Within DFT (LDA), Hf2MoSiC4 (space group #156) is found to have a DOS within ~0.4 eV of E_F of 0.526 states/eV per atom.

CaPbHf2O6 (space group #121) was studied in LDA+U, where its hole effective mass (harmonic mean over directions) equals 1.415 m0.